{"formula": "TiZn2", "sg": "P-62m", "xc": "LDA", "remark": "doubtful: the average over energy may be far from the value at the Fermi level itself, and can even change the other way", "density of states within about 0.2 eV of the Fermi level [states/eV per atom]": 0.654}